DFT results

Crystal; System; Method; Remark; Result
Pd(111)/Sn-ended SrSnO3(010) interface; -; r²SCAN+rVV10; this method failed a lab check: a work of adhesion's change between two substrates; "ideal work of separation 1.81 J m-2; min(W_sep, 2γ_metal) 1.81 J m-2; contact angle 92 degrees"
magnesium replacing gallium or indium at the interface of TiN(001) on In0.5Ga0.5As(001); areal density 1.44 × 10¹⁴ cm⁻²; DFT (r2SCAN); "the Fermi level reaches a band edge; includes band bending; an idealized interface; this method failed its lab check on Si and Ge"; dopant-induced shift of the electron Schottky barrier 0.66 eV